formula	symmetry	theory	result
Sm3AgSiS7	P63	r2SCAN	rms displacement at 298 K (S, c) 0.087 Å; rms displacement at 298 K (S, perpendicular to c) 0.089 Å
Ca2(BO3)Cl	P21/c, no. 14	r2SCAN	rms displacement at 298 K (O, a) 0.101 Å; rms displacement at 298 K (O, b) 0.085 Å; rms displacement at 298 K (O, c) 0.093 Å; rms displacement at 298 K (Cl, a) 0.117 Å; rms displacement at 298 K (Cl, b) 0.101 Å; rms displacement at 298 K (Cl, c) 0.112 Å
K2MgV2O7 (potassium magnesium vanadium oxide)	P42/mnm, no. 136	r2SCAN	rms displacement at 298 K (O, c) 0.128 Å; rms displacement at 298 K (O, perpendicular to c) 0.139 Å
Sr5As2P6	C2/m	r²SCAN+rVV10	rms displacement at 298 K (P, a) 0.090 Å; rms displacement at 298 K (P, b) 0.084 Å; rms displacement at 298 K (P, c) 0.091 Å
Ca2Cu2Ga intermetallic	Immm, no. 71	r2SCAN	rms displacement at 298 K (Ga, a) 0.091 Å; rms displacement at 298 K (Ga, b) 0.093 Å; rms displacement at 298 K (Ga, c) 0.128 Å
RbCuBr3 (rubidium copper bromide)	I4/mmm, no. 139	r²SCAN+rVV10	rms displacement at 298 K (Rb, c) 0.182 Å; rms displacement at 298 K (Rb, perpendicular to c) 0.169 Å; rms displacement at 298 K (Cu, c) 0.139 Å; rms displacement at 298 K (Cu, perpendicular to c) 0.135 Å; rms displacement at 298 K (Br, c) 0.164 Å; rms displacement at 298 K (Br, perpendicular to c) 0.160 Å
GaAl3O6	R-3	r2SCAN	rms displacement at 298 K (Ga, c) 0.055 Å; rms displacement at 298 K (Ga, perpendicular to c) 0.053 Å; rms displacement at 298 K (Al, c) 0.056 Å; rms displacement at 298 K (Al, perpendicular to c) 0.054 Å; rms displacement at 298 K (O, c) 0.061 Å; rms displacement at 298 K (O, perpendicular to c) 0.058 Å
Ni3B	Cmcm	r2SCAN	rms displacement at 298 K (Ni, a) 0.078 Å; rms displacement at 298 K (Ni, b) 0.069 Å; rms displacement at 298 K (Ni, c) 0.066 Å; rms displacement at 298 K (B, a) 0.071 Å; rms displacement at 298 K (B, b) 0.097 Å; rms displacement at 298 K (B, c) 0.091 Å